Computed values

Experimentally, the (110) surface of GaAs (F-43m) has an ionisation energy of 5.47 eV (single crystal, (110) face, cleaved surface, photoelectric yield spectra). With LDA, we obtain for a (110) slab of ZB GaAs (6.0 Å thick) an ionization potential of 5.14 eV.